Formula & Space group & Method & n-type carrier mobility at 600 K computed with AMSET [cm² V⁻¹ s⁻¹] & Maximum n-type power factor at 600 K (AMSET) [μW/(cm K²)] & Seebeck coefficient calculated with AMSET at 600 K and an electron concentration of 10¹⁹ cm⁻³ [μV K⁻¹] & Peak dimensionless figure of merit for electron carriers at 600 K with an assumed phonon thermal conductivity κ$_{ph}$ & μ$_e$ (AMSET, 600 K, second-best axis) [cm² V⁻¹ s⁻¹] & Intrinsic electron–polar-phonon scattering rate at 600 K [per ps] \\
\hline
AgMg$_2$AlS$_4$ (silver magnesium aluminum sulfide) & I-42m, tetragonal & AMSET without the carriers' screening of phonons (r2SCAN's bands fitted to HSE06's, with spin-orbit coupling) & 53 & 3.3 & -214 & 0.17 & 53 & 111.6 \\